Crystal  Space group  Case  Functional  Remark  Result
otherwise clean Si(001)-2×1, with one C atom in the nearest like top site that isn't bonded to the site  -  reaction H* + H* → H2(g) (recombinative desorption) at neighbouring atoms of two dimers in one row (Si-H and Si-H), 2.36 nm² cell  transition-state theory on r2SCAN+rVV10  this method missed its lab check on barriers; a bare dimer is flat rather than buckled in some state; a state with two lone dangling bonds may have a lower, spin-polarized form  log₁₀ of the first-order rate constant for barrier crossing at 400 °C, in s⁻¹ -2.7; log₁₀ of the first-order rate constant for barrier crossing at 600 °C, in s⁻¹ 1.1; log₁₀ of the first-order rate constant for barrier crossing at 800 °C, in s⁻¹ 3.5; log₁₀ of the first-order rate constant for barrier crossing at 1000 °C, in s⁻¹ 5.2
W2C  P-31m  Co migration by the interstitial mechanism  r2SCAN  -  Bader atomic charge of cobalt in the transition-state configuration -0.25 e; Co magnetic moment at the saddle point 0.0 μ_B; relaxation volume ΔV_rel at the transition state 13.2 Å3; minimum Co-C distance at the transition state 2.10 Å; minimum Co-W distance at the transition state 2.19 Å
gas-phase reaction SiH2Br2 → SiBr2 + H2  -  -  rev-vdW-DF2//PBE0-D3(BJ)  not checked against measurements  298 K enthalpy of reaction 114.3 kJ/mol
amorphous Ga-Zn-O with Ga:Zn = 5:1  -  Ga atom (bonded to 5 O; 3.04 Å from the defect) at an O vacancy holding one H (charge -1; as H on metal; the missing O was bonded to 3 Ga; nearest metals Ga at 1.3 Å, Ga at 2.0 Å, Ga at 2.4 Å, Ga at 3.0 Å and Ga at 3.5 Å)  LAK on r2SCAN geometries  such values missed their lab check; a learned potential made the glass; metals trap two of the electrons, and in HSE06 such forms are almost never as stable as charge +1  ⁷¹Ga quadrupole coupling constant (C_Q) -22.5 MHz
HZO (HfZrO4)  P21, no. 4  As-for-O substitution (As_{O}), an ordered alloy, on the 2a site with 2 Zr + 1 Hf + 1 O neighbours at a mean 2.21 Å  G0W0@r2SCAN + r2SCAN relaxation energies  a charge may not be stable; the host's gap may be too narrow; not converged with the cell's size; not checked against measurements  (+1/0) defect level above the top of the valence band 3.31 eV; (0/-1) defect level above the top of the valence band 3.38 eV
[CuI(H2O)4]⁺ dissolved in water  -  square pyramidal, doublet  B3LYP-D4/C-PCM with 12 explicit outer waters  -  average Cu–I bond length 2.679 Å; mean Cu–O(water) bond distance 2.079 Å; hydrogen-bond number N_HB (donor: solute, acceptor: outer waters) 8; number of HOH···solute hydrogen bonds from the outer waters 2
gas-phase dissociation LaCl2(OMe) → LaCl2 + OCH3  -  -  ωB97M-V//ωB97X-D3(BJ)  not checked against measurements  D_0 5.03 eV
(2×1) Si(001) with H termination everywhere else  -  band of the symmetric Si-H stretch of SiH3 bonded to Si (one mode per cell) at the reacting site after the step Si2H6(g) → SiH3* + SiH3* (at the two atoms of one dimer (bare Si and bare Ge)), 2.4 nm² cell  rev-vdW-DF2  the product may have lower forms  harmonic vibrational wavenumber ν̃ 2121 cm⁻¹
a-In–Ga–Zn–O with cation ratio In:Ga:Zn = 2:1:2  -  O atom (neighbours In at 2.07 Å (which has 5 O), Zn at 2.08 Å (4 O), In at 2.11 Å (6 O), In at 2.18 Å (6 O)), defect-free, quenched sample 4, 1 eV broadening, energy scale calibrated to ZnO's measured peak  r2SCAN with half a core hole  not checked against measurements; a learned potential made the glass  σ_peak (O K-edge absorption, 1st of 2 peaks) 1.01 Mb; O K-edge absorption cross section at the 2nd of 2 peaks 1.14 Mb
wurtzite-structure ZnO  -  (0001) film at +1% biaxial strain  r2SCAN  not checked against measurements  open-circuit longitudinal sound velocity along the c axis 6.28 km/s
BN  F-43m  F on N's site, charge +2, no free-carrier scattering, 1e20 defects/cm³  HSE06 (partly with r2SCAN force constants) + T-matrix and Boltzmann transport  the same calculation in r2SCAN missed its lab check on dopants that give free carriers; the defect's scattering is probably a little low  loss of lattice thermal conductivity (LTC) at room temperature 49 %; additional thermal resistivity at room temperature 1.1 m K/kW
a-In–Ga–Zn–O with cation ratio In:Ga:Zn = 2:3:1  -  O atom (neighbours Ga at 1.79 Å (which has 4 O), Ga at 2.00 Å (5 O), In at 2.13 Å (5 O); 2.48 Å from the defect) at interstitial H (charge -1; as H on metal; nearest metals Ga at 1.8 Å, In at 2.0 Å, Ga at 2.8 Å, Ga at 3.0 Å and Ga at 3.2 Å)  LAK on r2SCAN geometries  such values missed their lab check; a learned potential made the glass; usually not the lowest form at this charge; the sign means little, as η is near 1  ¹⁷O quadrupole coupling C_Q (eQV_zz/h) -3.79 MHz; EFG tensor asymmetry 0.92
ZrO2 + 3.12 at.% Ba (cation basis), orthorhombic Pbca, antipolar, with 1.56% of O sites empty to balance the dopant charge  -  clamped to the polar phase's (001) plane at +3% biaxial strain, in its own lowest orientation, one quasi-random Zr31BaO63 cell  PBEsol  not checked against measurements  shortest lattice parameter of the pseudocubic cell 4.913 Å; b_pc (a_pc ≤ b_pc ≤ c_pc) 5.204 Å; max(a_pc, b_pc, c_pc) 5.434 Å
solution equilibrium C2H4N4 ⇄ C2H3N4⁻ + H⁺ (solvent: water)  -  ligand, in any protonation state: 3-amino-1,2,4-triazole  r2SCAN-D4/SMD//B3LYP-D4 with 12 explicit outer waters  the method's mean absolute error on like measurements is 2.0 log units  −log K_a at 25 °C 9.7
slab model of the orthorhombic Pca21 HfO2 (010) surface (free-standing, 4 cation layers)  -  polar axis c, bare  r2SCAN+rVV10  the same calculation in HSE06 missed its lab check; it may have no barrier to the lower form; only metastable; the k-mesh can miss a band edge  ionisation energy from the bulk band edge (mean of both faces) 7.85 eV
β-Ga2O3  C2/m  interstitial N, charge 0, spin 1/2, about C1 symmetry, nucleus: Ga with 1 N at 1.94 Å and 5 O at 1.95 to 2.15 Å, 1.94 Å from the atom with the most spin  r2SCAN on HSE06 geometries  the isotropic part lacks core polarization; in a test radical the isotropic part was over 25% off the all-electron value  A_iso(⁶⁹Ga) -123 MHz; dipolar hyperfine coupling T(⁶⁹Ga) (A∥ = A_iso + 2T) 2.19 MHz
CH3CCH* → CH2CCH* + H* on the Si-terminated CoSi2(111) surface  -  -  r2SCAN+rVV10//rev-vdW-DF2  not checked against measurements  energy of reaction with all species adsorbed separately 0.57 eV
AlN (wurtzite), Zn content 16.7% and Zr content 16.7% of cation sites  -  stress-free, one quasi-random Al32Zn8Zr8N48 cell, single domain  HSE06  not checked against measurements  piezoelectric coefficient e33 2.10 C m⁻²; piezoelectric coefficient e31 -0.66 C m⁻²; piezoelectric coefficient e15 -0.31 C m⁻²; effective thin-film piezoelectric coefficient e31,f -1.65 C m⁻²
gaseous SiMeBr  -  name: bromo(methyl)silicon  CCSD(T)//ωB97X-D3(BJ)  not checked against measurements  vertical ionization energy 8.94 eV; IP_ad 8.53 eV; vertical electron affinity (VEA) 0.79 eV; adiabatic electron affinity EA_ad 0.99 eV; anion VDE 1.15 eV
IrH(CO)2* dissociation into IrH(CO)* and CO* on Ir(111)  -  -  rev-vdW-DF2  this method puts whole depositions too far uphill  energy of reaction with all species adsorbed separately -0.14 eV
clean Cu(111)  -  reaction Ru(EtCp)2 → C14H17Ru* + H* (by C-H scission; Ru(EtCp)2 = bis(ethylcyclopentadienyl)ruthenium) at a full inhibitor layer of pyrrole (bound by pyrrole → C4H4N* + ½ H2; 4.0 per nm²), 1.48 nm² cell  rev-vdW-DF2//r2SCAN+rVV10  not checked against measurements  ΔE_TS (vs. separated reactants) 1.08 eV; barrier height measured from the adsorbed state 2.00 eV; ΔE‡ shift of the TS level by the inhibitor (inhibited − uninhibited, best site on each) 0.74 eV
gas-phase dissociation SnMe(NH2)2 → Sn(NH2)2 + CH3  -  -  CCSD(T)//ωB97X-D3(BJ)  not checked against measurements  D_0 0.82 eV
SiO2 (amorphous, 4.1 surface OH per nm²)  -  Cl atom (in a molecule with no bond to the surface; bonded to Hf) of intact adsorbed HfCp2Cl2, coverage 0.69 per nm²  HSE06 ΔSCF on r2SCAN+rVV10 geometries  its lab check passed, but had no case like this; one small patch, and a learned potential made the glass; the surface is metastable, as it has a lower form  Cl 2p3/2 BE (vs. E_vac of the adsorbate-free surface, one-point calibration to experiment) 204.02 eV
surface reaction AlBr(ads) + H(ads) → Al(ads) + HBr(ads) on Mo(110)  -  -  RPBE//rev-vdW-DF2  this method puts whole depositions too far uphill  energy of reaction with all species adsorbed separately 2.37 eV
(110)-oriented γ-TiAl with Al(N(CH3)2)2Br adsorbed on its Al-terminated surface  -  -  detailed balance with unit sticking on r2SCAN+rVV10//rev-vdW-DF2  the same calculation in rev-vdW-DF2 missed its lab check on binding energies; the slab's lower magnetic state isn't used  log10 k_des (s⁻¹) at 200 °C -11.9; log10 k_des (s⁻¹) at 300 °C -6.4; log10 k_des (s⁻¹) at 400 °C -2.5
reactant complex of the gas-phase reaction Al(CH3CH(CH3)O)(CH3)2 + Si(OH)(NH2)3 → Al(CH3CH(CH3)O)(OSi(NH2)3)(CH3) + CH4  -  singlet; second reactant: a molecular model of a silanol on nitride; surface modeled: silicon nitride  ωB97X-D3(BJ)  -  H–C separation for the bond created by the reaction 3.91 Å; Mayer bond order of the new H–C bond made by the reaction 0.00
the gas-phase reaction AlH2(OH) → AlH + H2O  -  -  transition-state theory on CCSD(T)//PBE0-D3(BJ)  not checked against measurements  log10 of the first-order rate coefficient at the high-pressure limit, in s⁻¹, at 200 °C -20.9; log10 of the first-order rate coefficient at the high-pressure limit, in s⁻¹, at 300 °C -14.8; log10 of the first-order rate coefficient at the high-pressure limit, in s⁻¹, at 400 °C -10.5
clean W(110)  -  reaction Hf(MeCp)2Me(OMe) → Hf(MeCp)2(OMe)* + Me* (Hf(MeCp)2Me(OMe) = methoxo(methyl)bis(methylcyclopentadienyl)hafnium) at a full inhibitor layer of butanal (bound by butanal → C4H7O* + ½ H2; 4.0 per nm²), 1.48 nm² cell, gas at 10 Pa  transition-state theory on optB88-vdW//r2SCAN+rVV10  not checked against measurements; an unconfirmed saddle; with estimated vibrations  log10 of the forward rate constant from the adsorbed state (s⁻¹) at 250 °C -16.4
six-coordinate site of α-AlF3(01-12)  -  ligand transfer F* + BCl3 → Cl* + BFCl2, which hands Cl to a top Al atom (originally bonded to 6 F), 1.92 nm² cell  transition-state theory on HSE06-D3(BJ)//r2SCAN+rVV10  r2SCAN+rVV10 missed its lab check on barriers; a lower path may exist; a more strongly bound state lies off this path  lg(k/s⁻¹) at 150 °C, reactant already adsorbed 2.9; lg(k/s⁻¹) at 250 °C, reactant already adsorbed 4.7; lg(k/s⁻¹) at 350 °C, reactant already adsorbed 6.0
beta-Si3N4  P63/m  P on N's site, 6h N site, neutral, P relaxed off the site, 1e20 defects/cm³, averaged over directions  r2SCAN + T-matrix and Boltzmann transport  this method missed its lab check; may not be converged in the phonon mesh; this method makes the pure crystal's conductivity far too high  additional thermal resistivity at room temperature 4.7 m K/kW
isolated neutral Lu–Au atom pair  -  lowest electronic state found, relative to the separate atoms  scalar-relativistic r2SCAN  not checked against measurements  interaction energy at a separation of 0.45 Å 7437.5 eV; interaction energy at a separation of 0.5 Å 5233.1 eV; interaction energy at a separation of 0.6 Å 2648.4 eV; interaction energy at a separation of 0.7 Å 1442.6 eV; interaction energy at a separation of 0.8 Å 821.1 eV; interaction energy at a separation of 0.9 Å 481.2 eV
alpha-alumina  R-3c, no. 167  Mg-for-Al substitution adjacent to a missing O atom (Mg_{Al}–v_{O}), in its lowest form at each charge  r2SCAN  the supercell may bias an open shell's anisotropy; not checked against measurements  dE_f/dε for biaxial strain in the (001) plane, tension positive, q = 0 -94 meV/%; rate of change of the formation energy with uniaxial-stress tensile strain along [100], q = 0, lowest value over orientations -53 meV/%; dE_f/dε for uniaxial stress ∥ [100] (ε > 0 in tension, q = 0, max. over orientations) -10 meV/%